DFT results

At the DFT-r2SCAN level, a (0 0 1)-oriented surface of MnCu12Ga3 in P4/mmm shows a surface energy per unit area of 1.57 J/m^2.

According to DFT-r2SCAN, a (0 0 1)-oriented surface of Sr16SnSi7O32 in P1 has a surface energy per unit area of 0.92 J/m^2.

At the DFT-r2SCAN level, the (101) surface of PdPt31S32 in Immm (remark: may be polar) shows a surface energy per unit area of 1.10 J/m^2.

According to r2SCAN+rVV10, a (2 0 -1)-oriented surface of alpha-sodium metavanadate has a surface energy per unit area of 0.59 J/m^2.

According to DFT-r2SCAN, a (0 0 1)-oriented surface of double perovskite NaLaMgWO6 in C2/m has a surface energy per unit area of 0.82 J/m^2.

At the DFT-r2SCAN level, a (1 3 0)-oriented surface of BaLu2O4 in Cmcm shows a surface energy per unit area of 0.80 J/m^2.

According to r2SCAN+rVV10, a (3 1 0)-oriented surface of BaCaSb3 in Pnna has a surface energy per unit area of 0.52 J/m^2.

According to r2SCAN+rVV10, a (10-12)-oriented surface of Sr2CaO3 in P-3m1 has a surface energy per unit area of 0.78 J/m^2.

At the r2SCAN+rVV10 level, the (101) surface of SbXe8I7F56 in I4 shows a surface energy per unit area of 0.15 J/m^2.

According to DFT-r2SCAN, a (0 1 0)-oriented surface of bismuth oxysulfide (Bi2O2S) in Pnnm (remark: may be polar) has a surface energy per unit area of 1.33 J/m^2.

At the DFT-r2SCAN level, the (010) surface of SrMg8Zn15S24 in P1 shows a surface energy per unit area of 0.41 J/m^2.

According to DFT-r2SCAN, a (0 1 0)-oriented surface of Tb4CuS3 in Cmmm has a surface energy per unit area of 0.82 J/m^2.

According to DFT-r2SCAN, the (101) surface of Li2SnSiS4 in I-42m (remark: perhaps lowered by a distortion) has a surface energy per unit area of 0.54 J/m^2.

According to r2SCAN+rVV10, a (1 1 0)-oriented surface of AgCuInGaTe4 in I-4 has a surface energy per unit area of 0.44 J/m^2.

At the r2SCAN+rVV10 level, a (1 0 0)-oriented surface of Lu2MgTe4 in Fd-3m shows a surface energy per unit area of 0.62 J/m^2.

At the DFT-r2SCAN level, the (001) surface of BiZn8In7Al8O32 in C2/m shows a surface energy per unit area of 1.23 J/m^2.

According to DFT-r2SCAN, a (2 1 1)-oriented surface of Zr4O5N2 in I4cm has a surface energy per unit area of 1.74 J/m^2.

At the DFT-PBEsol level, a (0 1 3)-oriented surface of Tb2Ni2Zn in Immm (spin-paired calculation) shows a surface energy per unit area of 1.40 J/m^2.

At the r2SCAN+rVV10 level, a (0 1 0)-oriented surface of Na3HfNbSi3O12 in Cc (remark: perhaps lowered by a distortion) shows a surface energy per unit area of 1.54 J/m^2.

According to DFT-r2SCAN, a (10-14)-oriented surface of Sr9Ca17PbO27 in R3m has a surface energy per unit area of 1.06 J/m^2.

According to DFT-r2SCAN, a (3 1 0)-oriented surface of Ho2CdGe2 in P4/mbm has a surface energy per unit area of 1.17 J/m^2.

According to DFT-r2SCAN, a (1 1 0)-oriented surface of lithium aluminum telluride (LiAlTe2) in I-42d has a surface energy per unit area of 0.39 J/m^2.

At the DFT-r2SCAN level, a (1 0 3)-oriented surface of CaCo2Ge2 in I4/mmm shows a surface energy per unit area of 1.16 J/m^2.

At the r2SCAN+rVV10 level, a (1 1 0)-oriented surface of lanthanum metaphosphate (LaP3O9) in C2221 shows a surface energy per unit area of 0.65 J/m^2.